First-principles data

Compound  Space group  Functional  Volume [Å³ per atom]
Ta2Ce3N6  I4/mmm, no. 139  r²SCAN  14.5
CdCrO7S  P-1, no. 2  r²SCAN  15.6
Mg5Li2B4N8  I222, no. 23  r²SCAN  13.8
Na5MgSiAs  P-3m1  PBE  24.6